Compound; Symmetry; System; Theory; Remark; Result
Fe2CoGa4; C2/m; (001) slab; r2SCAN; on (001), nearest to Fe and Ga; "E_a(NH3(g) dissociative adsorption, r2SCAN) 0.14 eV; dissociation barrier of adsorbed NH3 (r2SCAN) 0.91 eV; r2SCAN transition-state energy for NH3 dissociation 0.14 eV; E_FS(NH3 dissociation, adjacent fragments, r²SCAN) -0.63 eV"
V2AlC MAX phase; P63/mmc; (10-10) surface; r2SCAN; on (10−10), next to V; "E_a(NH3(g) dissociative adsorption, r2SCAN) 0.08 eV; dissociation barrier of adsorbed NH3 (r2SCAN) 1.10 eV; r2SCAN transition-state energy for NH3 dissociation 0.082 eV"
Li5MgPb3; P3m1; (0001) slab; r2SCAN; on the first side of (0001), N next to Li, H to Li and Pb; "E_a(NH3(g) dissociative adsorption, r2SCAN) 0.92 eV; dissociation barrier of adsorbed NH3 (r2SCAN) 1.62 eV; r2SCAN transition-state energy for NH3 dissociation 0.924 eV; E_FS(NH3 dissociation, adjacent fragments, r²SCAN) 0.14 eV"
CaNiIn4; Pmma; (001) slab; r2SCAN; on (001), N next to Ca, H to Ca and In; "E_a(NH3(g) dissociative adsorption, r2SCAN) 0.31 eV; dissociation barrier of adsorbed NH3 (r2SCAN) 1.23 eV; r2SCAN transition-state energy for NH3 dissociation 0.311 eV"
Hf4BN2; C2/m; (001) slab; r2SCAN; on (001), with the saddle 0.69 eV below the gas; E_a(NH3(g) dissociative adsorption, r2SCAN) 0.00 eV
Zr2MoIn; P4/mmm; (001) slab; r2SCAN; on the Zr side of (001), with the saddle 0.22 eV below the gas; E_a(NH3(g) dissociative adsorption, r2SCAN) 0.00 eV
Y3Ni4P4; Immm; (100) surface; r2SCAN; on (100), N next to Y, H to P and Y; "E_a(NH3(g) dissociative adsorption, r2SCAN) 0.27 eV; dissociation barrier of adsorbed NH3 (r2SCAN) 1.31 eV; r2SCAN transition-state energy for NH3 dissociation 0.27 eV"
SrCu3Ga2; Cmcm; (100) surface; r2SCAN; on the SrCu side of (100), with the saddle 0.12 eV below the gas; E_a(NH3(g) dissociative adsorption, r2SCAN) 0.00 eV
InAl4Sb5; Imm2; (100) surface; r2SCAN; on (100), with the saddle 0.09 eV below the gas; E_a(NH3(g) dissociative adsorption, r2SCAN) 0.00 eV
Sc2Ge; Pnma; (210) slab; r2SCAN; on (210), with the saddle 0.68 eV below the gas; E_a(NH3(g) dissociative adsorption, r2SCAN) 0.00 eV
Zr6Cu7Zn16; Fm-3m; (111) slab; r2SCAN; on the ZrZn side of (111), with the saddle 0.56 eV below the gas; E_a(NH3(g) dissociative adsorption, r2SCAN) 0.00 eV
NiSi2P3; Imm2; (010) slab; r2SCAN; on (010), with the saddle 0.36 eV below the gas; E_a(NH3(g) dissociative adsorption, r2SCAN) 0.00 eV